Simulation summary

the gas-phase dissociative electron attachment e⁻ + Te(NH2)(NHtBu) → Te(NHtBu) + NH2⁻ was studied in r2SCAN-D4//ωB97X-D3(BJ) (remark: not checked against measurements), where its thermochemical onset at 0 K equals 1.52 eV.
Within r2SCAN ΔSCF, a Ga atom (neighbours O at 1.83, 1.86, 1.87 and 1.93 Å; nearest metal In at 2.90 Å) in a-In–Ga–Zn–O with cation ratio In:Ga:Zn = 2:3:1 (pristine structure from quench run 3) (remark: not checked against measurements; a learned potential made the glass) is found to have an EB(Ga 2p) − ⟨EB(Ga 2p, defect-free film)⟩ of -0.18 eV.
Within HSE06 (partly with r2SCAN force constants) + T-matrix and Boltzmann transport, As on Al's site in wurtzite AlN (P63mc) (charge -1, 1 unpaired electron, no free-carrier scattering, averaged over directions) (remark: the same calculation in r2SCAN missed its lab check on dopants that give free carriers; the defect's scattering is probably a little low; leaves out scattering by the defect's spin or reorientation; from a small supercell, whose images affect the defect strongly) is found to have a defect density required to reduce the lattice thermal conductivity by 10% at 300 K of 2e+18 cm⁻³ and a defect density required to reduce the lattice thermal conductivity by 50% at 300 K of 3.1e+19 cm⁻³.
an O vacancy near the SiO2/Si0.5Ge0.5(001) interface, with Si0.5Ge0.5 strained to Si (5.7 Å into the amorphous SiO2 from interface 1, total charge 0, reaction: Si-Si + a free H atom → Si• + H-Si, or a bridge of H) was studied in LC-ωPBE + transition-state theory with a kT/h prefactor (remark: one path at one site in one model; not checked against measurements), where its base-10 logarithm of the reverse rate constant (s⁻¹) including zero-point energy at 125 °C equals -14.0 and its base-10 logarithm of the reverse rate constant (s⁻¹) including zero-point energy at 400 °C equals -2.8.